Computed values

hexagonal AsCaGaO in P6₃mc | DFT-HSE06 | ΔHf: -1.72 eV/atom
orthorhombic Ag₂S in P2₁2₁2₁ | DFT-r2SCAN | Voigt–Reuss–Hill shear modulus: 17.19 GPa | VRH Young's modulus: 48.20 GPa | VRH Poisson's ratio: 0.402 | longitudinal sound velocity vl (polycrystalline): 3.733 km s⁻¹ | polycrystalline shear wave velocity: 1.514 km s⁻¹ | θD from the mean sound velocity: 193.7 K [experimental value: Ag2S (α, monoclinic, P21/c): Debye temperature 70 K]
cubic PdSnTe in F4̄3m | DFT-PBEsol | average DOS within approximately ±0.2 eV of the Fermi level: 0.226 states/eV per atom | average electron speed at the Fermi level: 4.157 10⁵ m/s | Voigt–Reuss–Hill shear modulus: 21.50 GPa | VRH Young's modulus: 59.48 GPa | C11: 129.4 GPa | C12: 62.62 GPa
orthorhombic ordered Cd₀.₈Hg₀.₂Te in Imm2 | PET-MAD-S 1.6 (machine-learned potential) | Voigt–Reuss–Hill shear modulus: 8.85 GPa | VRH Young's modulus: 24.60 GPa | VRH Poisson's ratio: 0.390 | longitudinal sound velocity vl (polycrystalline): 2.845 km s⁻¹ | polycrystalline shear wave velocity: 1.208 km s⁻¹ | θD from the mean sound velocity: 124.0 K
Ta3Pd2 in I4/mmm, -1% biaxial strain in the (001) plane | DFT-r2SCAN | frequency of the lowest Γ-point optical mode (negative values denote imaginary frequencies): 102.3 cm⁻¹
cubic Au₃In in Pm3̄m | DFT-r2SCAN | frequency of the lowest Γ-point optical mode (negative values denote imaginary frequencies): 43.81 cm⁻¹
hexagonal AlCuNiZr in P6̄m2 | PET-OMat-S (machine-learned potential) | ΔHf: -0.50 eV/atom
monoclinic HfSe₂SnTe₂ in C2/m | r2SCAN+D3(BJ) (remark: doubtful: it relaxed to a cell whose proportions differ from the given one's by over 8%) | average volume per atom: 29.7 A^3/atom
orthorhombic Ga₂N₃Sc in Imm2 | DFT-r2SCAN | average volume per atom: 12.4 A^3/atom
cubic AlNi₄Sb in F4̄3m | OFR2 (remark: doubtful: it includes the strain energy of another functional's geometry) | ΔHf: -0.08 eV/atom
tetragonal AlAs₅Ga₂Tl₂ in I4̄m2 | DFT-PBEsol | Voigt–Reuss–Hill shear modulus: 30.47 GPa | VRH Young's modulus: 77.96 GPa | C11: 105.9 GPa | C12: 26.49 GPa | C13: 44.89 GPa | C33: 85.73 GPa
orthorhombic NbPdWZr in Immm, -2% uniaxial strain along [010] | DFT-r2SCAN | maximum first-shell Pd–neighbour separation r_max: 3.443 Å | average lateral strain: 0.690 %